According to DFT-PBEsol, PbSrF4 (R-3m) has an E_f of -3.16 eV/atom. At the PET-MAD-S 1.6 (machine-learned potential) level, Sn4GeC3 (No. 215) shows an E_f of 0.77 eV/atom. According to DFT-PBE, Li3PSeS3 (No. 38) has an E_f of -0.89 eV/atom. At the rSCAN level, indium orthoarsenate (No. 63) (remark: doubtful: it includes the strain energy of another functional's geometry) shows an E_f of -1.62 eV/atom. Experiment gives InAsO4 (phase not stated) a formation enthalpy of -233.8 kcal/mol (298 K). According to revPBE, Rh3Cu3Sn2 (R-3m) (remark: doubtful: it includes the strain energy of another functional's geometry) has an E_f of -0.06 eV/atom. According to DFT (LDA), FeTaO4 (Cmmm) (remark: not the ground state; doubtful: it includes the strain energy of another functional's geometry) has an E_f of -2.39 eV/atom. At the DFT-PBEsol level, BaPd2P2 (barium palladium phosphide) (No. 123) shows an E_f of -0.83 eV/atom. According to DFT-PBE, GaScN2 (gallium scandium nitride) (No. 123) has an E_f of -0.87 eV/atom.